| formula | space group | method | remark | energy of mixing from Be2Hf and Be2Zr in the P6/mmm structure [meV/atom] |
|---|---|---|---|---|
| monoclinic ordered Be₂Hf₀.₅Zr₀.₅ | C2/m, monoclinic | PET-OMAD-S (machine-learned potential) | - | 0.898 |
| Be8HfZr3 | Fmmm | OFR2 | doubtful: it includes the strain energy of another functional's geometry | 0.857 |